Calculated properties

Zr3Te2 [I4/mmm]
functional: rVV10
elastic stiffness constant C33: 49.53 GPa
elastic stiffness constant C44: 20.16 GPa
Poisson's ratio (Voigt–Reuss–Hill average): 0.232

Co2In2Ge [P-3m1]
functional: RPA@r2SCAN
ΔH_f: 0.0 eV/atom

Sn3Si2Ge [Imm2], biaxial ε_∥ = -1%, (001) plane
functional: LDA
remark: without LO-TO splitting
ω_max(Γ): 395 cm^-1

ordered In0.5Al2.5As2Bi [P3m1]
functional: LAK
electronic density of states near the Fermi level (within about 0.4 eV): 0.135 states/eV per atom

TaW5 [Cmmm]
functional: HISS
compression modulus: 327 GPa

Pb3MgSe2Te2 [R3m], biaxial ε_∥ = +2%, (10-10) plane
functional: PBEsol
E_strained − E_unstrained: 5.403 meV/atom
average in-plane stress (tensile positive): 1.467 GPa

γ′-TaCo3
functional: r2SCAN
D_calc: 12.73 g/cm³
average nearest-neighbor distance: 2.545 Å
average distance from Ta to its 12 nearest neighbors: 2.546 Å
observed: density = 12.25 g/cm³ (α, Cu3Au type, X-ray density, metastable phase, X-ray diffraction)

SnB2O3Br2 [P31m]
functional: LDA
remark: doubtful: it includes the strain energy of another functional's geometry
ΔH_f: -1.6 eV/atom

NbMoSSe3 [P3m1]
functional: HSE06+D3(BJ)
lowest optical phonon frequency at Γ (imaginary shown as negative): 32.82 cm^-1

InGa5Sb6 [R3], under biaxial strain of +2% in the (0001) plane, other dimensions fixed
functional: r2SCAN0
calculated E_gap: 1.1 eV

KSrBi [F-43m]
functional: LDA
lowest optical phonon frequency at Γ (imaginary shown as negative): 97.31 cm^-1

CaAl2C2 [P-3m1]
functional: r2SCAN
hole effective mass (harmonic mean over directions): 0.476 m_0